When intact adsorbed SiH4 on pristine β-Si₃N₄(0001) (surface coverage 0.67 nm⁻²) is calculated with r2SCAN on r2SCAN+rVV10 geometries (remark: the surface is metastable, as it has a lower form; at best metastable, as a reacted form is lower), the shift of the vacuum level by the adsorbate (relative to the adsorbate-free surface) is -0.35 eV.
When gaseous ZnMe(nPr)⁺ (doublet, cation of: methyl(propyl)zinc) is calculated with ωB97X-D3(BJ), the shortest Zn-C distance (center to ligand) is 1.956 Å, the longest Zn-C distance (center to ligand) is 2.151 Å and the C-Zn-C angle is 178 degrees.
We ran CCSD(T)//ωB97X-D3(BJ) on electron ionization of gaseous MoCl(CO)₂ with neutral loss of MoCl(CO) to leave CO⁺ and 2 free electrons (remark: not checked against measurements; a ground state's spin is unsure) and found that its thermochemical threshold energy at 0 K is 15.21 eV.
When the reaction NH3* → NH2* + H* on Ir(111) precovered with 1.9 acac per nm² (1.61 nm² cell, acac: acetylacetonate) is calculated with optB88-vdW//rev-vdW-DF2 (remark: the same calculation in rev-vdW-DF2 missed its lab check on clean surfaces' barriers), the activation barrier from the adsorbed reactant is 1.36 eV and the reverse activation barrier from the separately adsorbed products is 0.75 eV.
When the band of the rock of CH3 bonded to Si (mixed with the antisymmetric Si-C stretch of CH3 bonded to Si; the 2nd highest in wavenumber of 3 such; 2 modes per cell) at the reacting site after the step O-H* + SiMe3(NMe2) → O-SiMe3* + HNMe2 on hydroxylated (0001) face of wurtzite-phase ZnO with bridging OH at an areal density of 5.6 nm⁻² (slab model with a cell area of 1.1 nm²) is calculated with PBEsol (remark: such values missed their lab check in r2SCAN+rVV10; the slab has an unscreened polarization field; the product may have lower forms), the harmonic wavenumber (intensity-weighted mean) is 716 cm-1.
When an O atom (bonded to 1 Ga and 2 Zn at 1.77 to 2.06 Å) in gallium zinc oxide (amorphous, 1 Ga per 1 Zn) (non-defective cell, melt-quench realization 2) is calculated with HSE06 on r2SCAN geometries (remark: such values missed their lab check; a learned potential made the glass), the quadrupole coupling C_Q of ¹⁷O is -4.57 MHz.
We ran LAK on r2SCAN geometries on an O atom (bonded to 2 In and 1 Zn; 2.67 Å from the defect) at an O vacancy (charge +2; the missing O was bonded to 2 In and 1 Zn; nearest metals In at 2.0 Å, In at 2.1 Å, Zn at 2.8 Å, Zn at 3.3 Å and Zn at 3.5 Å) in amorphous In-Zn oxide (In:Zn = 1:1) (remark: such values missed their lab check; a learned potential made the glass) and found that its quadrupole coupling C_Q of ¹⁷O is 4.48 MHz.
We ran transition-state theory on rev-vdW-DF2//r2SCAN+rVV10 on the reaction Mo(MeCp)(CO)2(NO) → Mo(MeCp)(CO)(NO)* + CO* (Mo(MeCp)(CO)2(NO) = dicarbonyl(methylcyclopentadienyl)(nitrosyl)molybdenum) on clean ruthenium (0001) surface (lateral cell area 1.01 nm², under 10 Pa of gas) (remark: this method missed its lab check on sticking probabilities; a structure isn't fully relaxed) and found that its log10 of the net rate per site in s⁻¹, ignoring competing reactions (150 °C) is 4.2, its log10 of the net rate per site in s⁻¹, ignoring competing reactions (250 °C) is 4.1, its log10 of the net rate per site in s⁻¹, ignoring competing reactions (350 °C) is 4.0 and its log10 of the net rate per site in s⁻¹, ignoring competing reactions (450 °C) is 3.9.
When Bi4 cluster adsorbed on the bare theta-TaN(0001) surface with Ta termination (lowest-energy structure found, unreacted with the surface) is calculated with PBEsol (remark: the same calculation in r2SCAN+rVV10 missed its lab check; a larger cell may hold a lower, longer shape), the binding energy per atom against isolated adatoms (positive if bound) is -0.11 eV, the energy to detach one atom as an isolated adatom is -0.16 eV, the binding energy per atom against free atoms (positive if bound) is 4.85 eV and the energy to split into adsorbed clusters of 2 and 2 atoms is 0.28 eV.
When I adatom on Al/Sc-terminated Al₃Sc(111) is calculated with optB88-vdW//rev-vdW-DF2 (remark: the same calculation in rev-vdW-DF2 missed its lab check on binding energies), the harmonic free energy of adsorption at 10 Pa (200 °C) is -2.08 eV, the harmonic free energy of adsorption at 10 Pa (300 °C) is -1.88 eV and the harmonic free energy of adsorption at 10 Pa (400 °C) is -1.67 eV.
When an O atom (bonded to 3 In at 2.09 to 2.14 Å) in indium zinc oxide (amorphous, 2 In per 1 Zn) (non-defective cell, melt-quench realization 1) is calculated with HSE06 on r2SCAN geometries (remark: such values missed their lab check; a learned potential made the glass), the quadrupole coupling C_Q of ¹⁷O is 4.32 MHz.
When an unsupported 12-cation-layer slab model of the (101̄0) surface of α-Al₂O₃ (corundum, R3̄c) (indexed with a = 4.8 Å, b = 4.8 Å, c = 13.0 Å, coverage of 3 HF per 62 Å² on each surface) is calculated with r2SCAN+rVV10 (remark: not checked against measurements; sensitive to the arrangement of H), the magnitude of the difference between its faces' vacuum levels is 0.00 eV.